First-principles data

We ran r²SCAN on Mg3SnTaN5 (C2/m) and found that its density is 6.83 g/cm³, its energy above competing phases is 77 meV/atom and its cohesive energy is 4.95 eV/atom.

When cubic AlGa4Ir4Nb4 (P-43m, cubic) is calculated with r²SCAN, the density is 10.80 g/cm³, the cohesive energy is 5.91 eV/atom and the states at Fermi level is 0.49 per eV per atom.

We ran r²SCAN+U on rhombohedral MnNi4O5 (R-3m, rhombohedral) and found that its density is 6.48 g/cm³ and its energy above competing phases is 9 meV/atom.

We ran GGA-PBE on tetragonal Co2HfGe2 (I4/mmm, tetragonal) and found that its density is 10.07 g/cm³, its energy above competing phases is 110 meV/atom, its cohesive energy is 5.18 eV/atom and its states at Fermi level is 0.60 per eV per atom.

When inverse spinel CuFe2O4 (Imma) is calculated with r²SCAN+rVV10, the density is 5.35 g/cm³ and the cohesive energy is 4.94 eV/atom. Experimentally, CuFe2O4 (spinel, I41/amd) has a density of 5.35 g/cm³ (slow-cooled).

When orthorhombic Mn2CO6S (Pmc2_1, orthorhombic) is calculated with r²SCAN+U, the density is 3.68 g/cm³ and the energy above competing phases is 79 meV/atom.

When Fr2KScBr6 (Fm-3m) is calculated with r²SCAN+rVV10, the density is 4.51 g/cm³ and the energy above competing phases is 4 meV/atom.

When tetragonal AgBrCl2 (P4_2/m, tetragonal) (without spin polarization) is calculated with GGA-PBE, the density is 2.13 g/cm³ and the cohesive energy is 1.96 eV/atom.

We ran r²SCAN+rVV10 on hexagonal Be3ScP3 (P6_3/mmc, hexagonal) and found that its density is 2.64 g/cm³, its energy above competing phases is 44 meV/atom, its cohesive energy is 4.49 eV/atom and its states at Fermi level is 0.04 per eV per atom.

When dolomite-type barium titanium borate is calculated with r²SCAN+U, the density is 4.16 g/cm³ and the energy above competing phases is -15 meV/atom.

We ran GGA-PBE on V5Ga2Ge (I4/mcm) (no spin) and found that its density is 6.92 g/cm³, its cohesive energy is 4.72 eV/atom and its states at Fermi level is 0.91 per eV per atom.

We ran r²SCAN on G-phase Co16Zr6Ge7 and found that its density is 8.56 g/cm³, its energy above competing phases is 36 meV/atom, its cohesive energy is 5.12 eV/atom and its states at Fermi level is 0.40 per eV per atom.

When orthorhombic RuTh2Si3 (Fmmm, orthorhombic) is calculated with r²SCAN, the density is 8.72 g/cm³, the energy above competing phases is -28 meV/atom, the cohesive energy is 6.22 eV/atom and the states at Fermi level is 0.50 per eV per atom.

When CdI2-type SiS2 (P-3m1) is calculated with rev-vdW-DF2, the density is 2.80 g/cm³ and the energy above competing phases is 59 meV/atom. Measurements on SiS2 (orthorhombic, Ibam) find a density of 2.04 g/cm³.

We ran r²SCAN on orthorhombic MnMgSi2 (Pnma, orthorhombic) and found that its density is 3.91 g/cm³, its energy above competing phases is 176 meV/atom, its cohesive energy is 3.63 eV/atom and its states at Fermi level is 0.20 per eV per atom.

We ran r²SCAN on tetragonal CoSr2O3F (P4/nmm, tetragonal) and found that its density is 5.21 g/cm³, its energy above competing phases is 35 meV/atom and its cohesive energy is 5.20 eV/atom.

We ran r²SCAN on rhombohedral RhAgSe2 (R-3m, rhombohedral) and found that its density is 7.87 g/cm³, its energy above competing phases is 84 meV/atom and its cohesive energy is 3.65 eV/atom.

When tetragonal MoWF6 (P4/mmm, tetragonal) is calculated with r²SCAN+U, the density is 4.67 g/cm³ and the energy above competing phases is 29 meV/atom.

We ran HSEsol on orthorhombic AuTlSe2 (Pmmm, orthorhombic) and found that its density is 8.44 g/cm³.

When monoclinic Pd2I3Cl (Pc, monoclinic) is calculated with rev-vdW-DF2, the density is 5.90 g/cm³.

We ran r²SCAN on orthorhombic ZnOs2La2 (Immm, orthorhombic) and found that its density is 10.66 g/cm³, its cohesive energy is 5.29 eV/atom and its states at Fermi level is 0.61 per eV per atom.

When orthorhombic Y2O3 (yttrium sesquioxide) (Pmma, orthorhombic) is calculated with r²SCAN, the density is 5.01 g/cm³ and the cohesive energy is 7.12 eV/atom. As measured, Y2O3 (Ia-3) has a cohesive energy of 6.92 eV per atom. As measured, Y2O3 (cubic, Ia-3) has a density of 5 g/cm³ (theoretical density, X-ray and pycnometer).

When Na2Co2O5 (Ccc2) is calculated with r²SCAN, the density is 2.83 g/cm³, the energy above competing phases is 146 meV/atom and the cohesive energy is 4.14 eV/atom.

We ran r²SCAN+U on orthorhombic CoSi2O5 (Cccm, orthorhombic) and found that its density is 2.77 g/cm³ and its energy above competing phases is 35 meV/atom.